DFT results

According to HSE06, the H-vacancy pair ($\mathrm{H_{i}}$–$\mathrm{Vac_{Al}}$) in corundum (Al$_{2}$O$_{3}$) (charge 0, spin 1, about C1 symmetry, nucleus: Al with 6 O at 1.83 to 1.96 Å, 1.87 Å from the atom with the most spin) (remark: the ground state is unsure) has a ²⁷Al quadrupolar coupling constant of -2.04 MHz, an electric field gradient asymmetry parameter of 0.28, an atomic spin population (Voronoi partitioning) of -0.007 electrons, a s-projected spin magnetization within the atom's PAW sphere of -0.003 electrons, a p-projected spin magnetization within the atom's PAW sphere of -0.005 electrons and a d-projected spin magnetization within the atom's PAW sphere of -0.001 electrons.

At the HSE06 level, an As dopant on a N site (AsN) in Al1 N1 (charge +3, spin 1/2, about C1 symmetry, nucleus: Al with 3 N at 1.83 to 1.84 Å and 1 As at 2.53 Å, 2.53 Å from the atom with the most spin) shows a ²⁷Al quadrupolar coupling constant of 22.8 MHz, an electric field gradient asymmetry parameter of 0.14, an atomic spin population (Voronoi partitioning) of 0.068 electrons, a p-projected spin magnetization within the atom's PAW sphere of 0.015 electrons and a d-projected spin magnetization within the atom's PAW sphere of 0.010 electrons.